Crystal & Case & Theory & Remark & Result \\
\hline
methylated amorphous SiO2 (a model of SiOCH), with 2.8 Si-CH3 and 1.4 OH per nm² & reaction [C4H7O2]* + Ru(tmm)(CO)3 → [C4H7O2]Ru(tmm)(CO)2* + CO (Ru(tmm)(CO)3 = tricarbonyl(trimethylenemethane)ruthenium) at a full inhibitor layer of butanoic acid (bound by nPrCOOH + OH* → C4H7O2* + H2O; 0.7 per nm²), 1.45 nm² cell & r2SCAN+rVV10 & an unconfirmed saddle; one patch of a glass that a learned potential made; the slab may have a lower form & reacting Ru-O distance at the transition state 2.66 Å; reacting Ru-C distance at the transition state 2.68 Å \\
TiN (100), bare & reaction RuO4 → RuO3* + O* at a full inhibitor layer of HCOOH (bound by HCOOH → CHO2* + ½ H2; 5.6 per nm²), less one molecule per cell,, 1.78 nm² cell & r2SCAN+rVV10 & - & reacting Ru-O distance at the transition state 2.70 Å; reacting Ru-Ti distance at the transition state 3.60 Å; reacting O-Ti distance at the transition state 3.39 Å \\